Computed values

rev-vdW-DF2 gives Ni(CO)4* on Si-precovered Ni-terminated δ-Ni2Si(100) (cell axes ordered b < a < c, 13.4 Si per nm²) (periodic surface cell of 1.05 square nanometres) (remark: the surface itself rearranges) a shortest interfacial Ni–Si bond, adsorbate Ni to surface Si of 2.45 Å, a shortest interfacial C–Si bond, adsorbate C to surface Si of 1.86 Å, a shortest interfacial O–Si bond, adsorbate O to surface Si of 1.69 Å, a d_max(Ni-C) within the adsorbate of 2.07 Å and a d_max(C-O) within the adsorbate of 1.41 Å.